## Zn2Y5Te2 (Cmce)
r2SCAN+rVV10 results
B_0: 62 GPa

## Zn5Au4Ti (P4/mmm)
r²SCAN results
mean atomic volume: 15.6 A^3/atom